Formula & Symmetry & System & Method & Remark & Principal ¹¹⁹Sn hyperfine value (smallest in size) [MHz] & Principal ¹¹⁹Sn hyperfine value (middle in size) [MHz] & Principal ¹¹⁹Sn hyperfine value (largest in size) [MHz] \\
\hline
rutile SnO2 & P4_2/mnm & point defect Rh_Sn, charge +1, spin 1, about D2h symmetry, nucleus: Sn with 6 O at 2.05 to 2.13 Å, 3.73 Å from the atom with the most spin, mean of 4 alike & HSE06 hybrid DFT & the isotropic part lacks core polarization & 13.0 & 13.5 & 14.5 \\